Computed values

Calculations on GeH4 on a-Si3N4 with 4.3 NH2 and 4.3 NH per nm² (non-dissociative adsorption, θ = 0.86 nm⁻²) with r²SCAN+rVV10 (remark: one small patch, and a learned potential made the glass; the surface is metastable, as it has a lower form) yield a surface deformation energy of 0.01 eV, a deformation energy of the adsorbate of 0.01 eV, an interaction energy of the deformed adsorbate and surface of -0.35 eV, a nonlocal correlation contribution to the adsorption energy (dispersion) of -0.20 eV, a change in vibrational zero-point energy (ZPE) due to adsorption of 0.04 eV and a top harmonic vibrational wavenumber of the adsorbate of 2189 cm⁻¹.

Calculations on BuPO3H2 adsorbed on dried amorphous SiO2, with strained, exposed Si and 1.4 free OH per nm² (coverage 0.69 per nm², intact) with r²SCAN+rVV10 (remark: one small patch, and a learned potential made the glass; the surface is metastable, as it has a lower form; at best metastable, as a reacted form is lower in r2SCAN+rVV10) yield a surface deformation energy of 1.42 eV, a deformation energy of the adsorbate of 0.54 eV, an interaction energy of the deformed adsorbate and surface of -4.44 eV and a nonlocal correlation contribution to the adsorption energy (dispersion) of -0.42 eV.